## amorphous Al2O3 on monolayer MoS2, Mo atom (bonded to 5 S at 2.36 to 2.38 Å; 2.4 Å from the defect's centre; 3.0 Å into the monolayer MoS2 from the other interface) at an S vacancy (charge 0; 1.6 Å into the monolayer MoS2 from the interface) in a stack
r²SCAN ΔSCF on HSE06+D3(BJ) geometries results
remark: atoms' shifts narrowly missed their lab check; one small model of the interface
Mo 3d core-level shift from the average line within undefected single-layer MoS$_2$: -0.12 eV